Computed values

formula; symmetry; system; theory; remark; result
silicon; -; defect pair of a substitutional Ge impurity and C in an interstitial position, charge 0, Cs symmetry, atom: the defect's C, with 3 Si as neighbours; DFT-r2SCAN; -; "maximum eigenvalue of the atom's 3×3 on-site Hessian block (all other atoms frozen) 33.5 eV/Å²; on-site IFC (intermediate axis, other atoms fixed) 29.8 eV/Å²; on-site IFC (softest axis, other atoms fixed) 1.63 eV/Å²"
an O vacancy holding one H in amorphous Ga-Zn oxide (Ga:Zn = 5:1); -; -; DFT-r2SCAN; "a learned potential made the glass; not checked against measurements; the RPA puts such levels lower in energy"; "std. dev. of the charge-state transition level ε(+1/-1) over sites 0.27 eV; σ of ε(+1/-1) over sites, after any downhill hop at each charge 0.23 eV"
amorphous InGaZnO4; -; In atom (bonded to 7 O at 2.08 to 2.61 Å), quenched structure 7, no defects; r²SCAN with semicore states; "such values missed their lab check, which had only other elements; a learned potential made the glass"; ¹¹⁵In nuclear quadrupole coupling constant (C_Q) 294 MHz
Σ9 (221)[1-10] symmetric tilt grain boundary in bcc Mo; -; -; PBEsol + Landauer transport; the same calculation in r2SCAN missed its lab check; "resistance–area product (RA) 0.845 fΩ m²; average reflection probability R 51.1 %; Landauer conductance per unit area 0.6050 ×10¹⁵ S/m²"
PhSH adsorbed on amorphous HfO2 with 6.7 OH per nm²; -; undissociated, 0.84 molecules/nm²; r²SCAN+rVV10; one small patch, and a learned potential made the glass; "Bader charge on the adsorbate (net, positive for electron loss) 0.05 e; vacuum energy level shift on adsorption -0.18 eV"
amorphous 2:2:1 indium-gallium-zinc oxide; -; Ga atom (bonded to 4 O at 1.80 to 1.85 Å), quenched structure 2, no defects; DFT-r2SCAN; "such values missed their lab check; a learned potential made the glass"; "⁷¹Ga quadrupole coupling constant (C_Q) -15.1 MHz; η (EFG) 0.89"
Ru(0001), with a quarter layer of O in hcp hollows (2×2); -; "C atom (in C7H9Ru; bonded to 3 C and Ru) of the adsorbed product of the step Ru(EtCp)2 → Ru(EtCp)* + EtCp*, coverage 0.99 per nm²"; r²SCAN ΔSCF on r²SCAN+rVV10 geometries; "not checked against measurements; the product may have lower forms"; "core-level C 1s binding-energy shift (relative to C bonded to 3 C and Ru in gaseous Ru(EtCp)2, after adding the adsorbate-free surface's work function) 0.16 eV; initial-state part of the C 1s shift (relative to C bonded to 3 C and Ru in gaseous Ru(EtCp)2, after adding the adsorbate-free surface's work function) 2.24 eV; final-state (screening) part of the C 1s shift (relative to C bonded to 3 C and Ru in gaseous Ru(EtCp)2, after adding the adsorbate-free surface's work function) -2.08 eV"
gas-phase ion-pair formation e⁻ + isoprene → CH3C(CH2)CHCH⁺ (rearranged) + H⁻ + e⁻; -; parent molecule: 2-methyl-1,3-butadiene; r²SCAN-D4//ωB97X-D3(BJ); not checked against measurements; 0 K thermochemical limit for the reaction 10.73 eV
4H-SiC; P63mc; Zr on Si's site, 4H polytype, quasi-cubic (k) Si site, neutral; DFT-r2SCAN; -; "smallest eigenvalue of the on-site force-constant matrix of Zr 22.5 eV/Å²; on-site force constant of Zr along the intermediate principal axis 27.4 eV/Å²; Zr self-force constant along the stiffest principal axis 27.4 eV/Å²"
clean W(110) surface; -; "reaction [S]* + AlCl3 → Cl* + [S]AlCl2* at a full inhibitor layer of butanethiol (bound by BuSH → C4H9* + S* + ½ H2; 2.7 per nm²), 1.48 nm² supercell, gas pressure 10 Pa"; transition-state theory on optB88-vdW//r²SCAN+rVV10; "not checked against measurements; an unconfirmed saddle; with estimated vibrations"; lg(k/s⁻¹) for the reaction starting from the adsorbed state, 250 °C -0.4
H2O2 on a Si0.5Ge0.5(100) slab with Si-bound OH and Ge-bound H on each dimer, on alternating sides of the row; -; undissociated, 0.82 molecules/nm²; rev-vdW-DF2//r²SCAN+rVV10; "not checked against measurements; one random arrangement of the alloy; at best metastable, as a reacted form is lower in r2SCAN+rVV10"; adsorbate binding energy E_b (more negative = stronger binding) -0.66 eV
amorphous 1:2:1 indium-gallium-zinc oxide; -; "Ga atom (bonded to 5 O; 4.00 Å from the defect) at interstitial H (charge +1; as a hydroxyl; nearest metals Ga at 2.3 Å, Zn at 2.4 Å, Ga at 2.5 Å, Zn at 2.7 Å and Ga at 2.9 Å)"; DFT-r2SCAN; "not checked against measurements; a learned potential made the glass; without the cell's charged background, about 0.2 eV higher per unit of positive charge; with the core hole its sign may differ"; "Ga 1s binding energy shift without final-state effects, relative to the Ga average in the defect-free film -0.34 eV; initial-state ΔBE(Ga 1s) vs. the same atom without the defect 0.05 eV"